Simulation summary

- triclinic ScPS2Se2 in P1: DFT (PBEsol) E_f -0.77 eV per atom
- Sn2GeSe3 in C2/m, C2/m order: DFT (PBEsol) E_f -0.37 eV per atom
- monoclinic SbAlBr6 in C2/m: PET-OMat-S+D3(BJ) (machine-learned potential) E_f -1.12 eV per atom
- monoclinic Sn3Pb3Se2Te4 in Cm: SCAN (remark: doubtful: it includes the strain energy of another functional's geometry) E_f -0.36 eV per atom